| Compound | Symmetry | Method | GH [GPa] | E_VRH [GPa] | C11 [GPa] | C12 [GPa] | C13 [GPa] | C33 [GPa] |
|---|---|---|---|---|---|---|---|---|
| ordered Sn0.25Si0.25Ge0.5 | P-4m2 | PBE | 37.54 | 92.05 | 109.8 | 22.08 | 36.58 | 94.14 |